DFT results

When tetragonal Fr₂CdBr₂Cl₂ (space group #139) is calculated with HSE06, the calculated E_g is 4.0 eV.
When trigonal ordered Cs₀.₅K₀.₅ZnSb (space group #164) is calculated with r2SCAN+rVV10, the average volume per atom is 33 Å3/atom.
We ran r2SCAN+rVV10 on monoclinic La₆Sb₃P₂Te (space group #12) and found that its D(E_F) with spin-orbit interaction is 0.22 per eV per atom.
We ran r2SCAN on the 119Sn Mössbauer spectrum of tetragonal Ca₂Pd₄InSn₃ (space group #115) and found that its mean IS (vs. CaSnO₃ or SnO₂) is 1.79 mm/s.